Calculated properties

Within GGA-PBEsol, orthorhombic Ba$_{2}$CoSe$_{2}$O$_{6}$Cl$_{2}$ (space group Pnnm) is found to have a largest Co–ligand distance in the first coordination shell of 2.035 angstrom.
monoclinic CoAl intermetallic (space group Cm) (-1% (010) biaxial strain) was studied in GGA-PBEsol, where its largest Co–ligand distance in the first coordination shell equals 2.848 angstrom and its lattice strain Δd/d$_{0}$ of the (010) planes equals 0.885 %.
Within GGA-PBEsol, monoclinic Mg$_{6}$CoNi$_{2}$ intermetallic (space group P2) (+2% (001) biaxial strain) is found to have a largest Co–ligand distance in the first coordination shell of 2.700 angstrom and a lattice strain Δd/d$_{0}$ of the (001) planes of -1.691 %.
monoclinic Co$_{2}$GeSi (space group P2$_{1}$) (ε_[100] = +2%, uniaxial) was studied in GGA-PBEsol, where its largest Co–ligand distance in the first coordination shell equals 2.825 angstrom and its average transverse strain equals -0.587 %.
Within GGA-PBEsol, monoclinic Co$_{4}$HfZrSi$_{4}$ (cobalt hafnium zirconium silicide) (space group C2/m) (ε_[100] = -1%, uniaxial) is found to have a largest Co–ligand distance in the first coordination shell of 2.226 angstrom and an average transverse strain of 0.289 %.
Within r²SCAN, monoclinic PdPt$_{2}$Co$_{3}$O$_{6}$ (palladium platinum cobalt oxide) (space group C2/m) (external pressure of 16 GPa) is found to have a largest Co–ligand distance in the first coordination shell of 1.867 angstrom and a volumetric change of -5.547 %.
Within GGA-PBE, orthorhombic CoNi$_{2}$B$_{3}$ (cobalt nickel boride) (space group Amm2) is found to have a largest Co–ligand distance in the first coordination shell of 2.161 angstrom.
orthorhombic IrCo$_{5}$ intermetallic (space group Amm2) (+1% (100) biaxial strain) was studied in GGA-PBE, where its largest Co–ligand distance in the first coordination shell equals 2.668 angstrom and its lattice strain Δd/d$_{0}$ of the (100) planes equals -0.664 %.
Within GGA-PBE, Co2Ge (space group Pnma) is found to have a largest Co–ligand distance in the first coordination shell of 2.755 angstrom.
ScRh3Co3P4 (space group Pm) (-3.6% uniaxial strain along [010]) was studied in GGA-PBEsol, where its largest Co–ligand distance in the first coordination shell equals 2.822 angstrom and its average transverse strain equals 1.258 %.
Co2PtAl (space group Pmmm) was studied in GGA-PBEsol, where its largest Co–ligand distance in the first coordination shell equals 2.677 angstrom.
orthorhombic Ir$_{5}$Co$_{3}$Al$_{8}$ intermetallic (space group Amm2) (-1% (100) biaxial strain) was studied in DFT-LDA, where its largest Co–ligand distance in the first coordination shell equals 2.957 angstrom and its lattice strain Δd/d$_{0}$ of the (100) planes equals 0.992 %.
orthorhombic RhCo$_{3}$ intermetallic (space group Pmm2) (ε_[001] = -3%, uniaxial) was studied in GGA-PBE, where its largest Co–ligand distance in the first coordination shell equals 2.631 angstrom and its average transverse strain equals 0.937 %.
Within GGA-PBEsol, orthorhombic FeCoPtNi intermetallic (space group Pmmm) (ε_[010] = +1%, uniaxial) is found to have a largest Co–ligand distance in the first coordination shell of 2.587 angstrom and an average transverse strain of -0.372 %.
Within GGA-PBEsol, RuCoNi2Si8 (space group Cm) (+2% uniaxial strain along [100]) is found to have a largest Co–ligand distance in the first coordination shell of 2.338 angstrom and an average transverse strain of -0.559 %.
Within GGA-PBE, monoclinic Fe$_{3}$Co$_{2}$Ni intermetallic (space group P2/m) (+1% (100) biaxial strain) is found to have a largest Co–ligand distance in the first coordination shell of 2.959 angstrom and a lattice strain Δd/d$_{0}$ of the (100) planes of -0.782 %.
Within GGA-PBEsol, monoclinic Co$_{2}$Ni$_{2}$SiGe (space group Pm) (ε_[001] = +0.75%, uniaxial) is found to have a largest Co–ligand distance in the first coordination shell of 2.782 angstrom and an average transverse strain of -0.254 %.
LaCoAl4 (space group Pmma) was studied in GGA-PBEsol, where its largest Co–ligand distance in the first coordination shell equals 2.559 angstrom.
monoclinic CoNiGeSi (space group P2$_{1}$) (-1% (001) biaxial strain) was studied in GGA-PBEsol, where its largest Co–ligand distance in the first coordination shell equals 2.871 angstrom and its lattice strain Δd/d$_{0}$ of the (001) planes equals 1.147 %.
Within GGA-PBEsol, orthorhombic CoP$_{4}$ (cobalt phosphide) (space group Immm) (external pressure of 12 GPa) is found to have a largest Co–ligand distance in the first coordination shell of 2.284 angstrom and a volumetric change of -13.28 %.
Within GGA-PBEsol, monoclinic K$_{2}$CoI$_{4}$ (potassium cobalt iodide) (space group P2$_{1}$/m) (+0.8% (001) biaxial strain) is found to have a largest Co–ligand distance in the first coordination shell of 2.540 angstrom and a lattice strain Δd/d$_{0}$ of the (001) planes of -0.730 %.
Within GGA-PBE, monoclinic Fe$_{3}$CoB$_{4}$ (iron cobalt boride) (space group Pm) (ε_[010] = -3%, uniaxial) is found to have a largest Co–ligand distance in the first coordination shell of 2.156 angstrom and an average transverse strain of 1.109 %.
orthorhombic TiMoCoAl intermetallic (space group Pmmm) was studied in GGA-PBE, where its largest Co–ligand distance in the first coordination shell equals 3.205 angstrom.
orthorhombic MoCoCu$_{2}$ intermetallic (space group Amm2) (ε_[100] = +1%, uniaxial) was studied in GGA-PBE, where its largest Co–ligand distance in the first coordination shell equals 2.662 angstrom and its average transverse strain equals -0.253 %.
Within GGA-PBEsol, Ag3CuCo2Sn2 (space group Amm2) (+1.5% uniaxial strain along [100]) is found to have a largest Co–ligand distance in the first coordination shell of 2.889 angstrom and an average transverse strain of -0.464 %.
Within GGA-PBEsol, orthorhombic CoNiSi$_{2}$ (cobalt nickel silicide) (space group Pmm2) is found to have a largest Co–ligand distance in the first coordination shell of 2.866 angstrom.
orthorhombic FeCoB$_{2}$ (iron cobalt boride) (space group Pmn2$_{1}$) (-0.75% (010) biaxial strain) was studied in GGA-PBEsol, where its largest Co–ligand distance in the first coordination shell equals 2.110 angstrom and its lattice strain Δd/d$_{0}$ of the (010) planes equals 0.938 %.
Within GGA-PBEsol, orthorhombic MnCoB$_{2}$ (manganese cobalt boride) (space group Pmn2$_{1}$) (ε_[100] = +1%, uniaxial) is found to have a largest Co–ligand distance in the first coordination shell of 2.123 angstrom and an average transverse strain of -0.324 %.
Fe3CoNi (space group Fmm2) (-3.6% biaxial strain in the (100) plane) was studied in GGA-PBEsol, where its largest Co–ligand distance in the first coordination shell equals 2.431 angstrom and its lattice strain Δd/d$_{0}$ of the (100) planes equals 6.785 %.
Within GGA-PBE, monoclinic Fe$_{7}$Co intermetallic (space group P2/m) (+1.6% (100) biaxial strain) is found to have a largest Co–ligand distance in the first coordination shell of 2.489 angstrom and a lattice strain Δd/d$_{0}$ of the (100) planes of -1.045 %.
Within DFT-LDA, monoclinic FeCo$_{2}$NiB$_{4}$ (iron cobalt nickel boride) (space group Pm) (+2% (010) biaxial strain) is found to have a largest Co–ligand distance in the first coordination shell of 2.144 angstrom and a lattice strain Δd/d$_{0}$ of the (010) planes of -1.995 %.
Sr4CuCoN4 (space group C2/m) (+0.5% biaxial strain in the (001) plane) was studied in r²SCAN, where its largest Co–ligand distance in the first coordination shell equals 1.670 angstrom and its lattice strain Δd/d$_{0}$ of the (001) planes equals -0.412 %.